DFT results

| formula | symmetry | method | average high-frequency dielectric constant | static refractive index n(0) averaged over directions |
|---|---|---|---|---|
| InGa$_3$S$_4$Te$_2$ | Cm, No. 8 | GGA-PBEsol | 6.713 | 2.591 |